PBE gives tetragonal NiCoMoSi6 (I4mm, no. 107) a mass per unit volume of 5.049 g/cc, an avg. NN distance r_NN of 2.341 Å, an a-axis lattice constant of 3.641 Å, a c lattice constant of 18.95 Å and an average Mo-site bond length (8 nearest neighbors) of 2.609 Å.
MACE-MPA-0 (machine-learned potential) predicts that orthorhombic MoScLa2 (Pmm2, no. 25) (remark: doubtful: it relaxed to a cell whose proportions differ from the given one's by over 8%) has a formation energy of 0.42 eV per atom.
PET-OMat-S (machine-learned potential) gives trigonal SnSi5C6 (P3m1, no. 156) a K_0 of 183 GPa.
LDA gives tetragonal RuO2 (P4_2/mnm, no. 136) a density of states within about 0.2 eV of the Fermi energy of 0.554 states/eV per atom.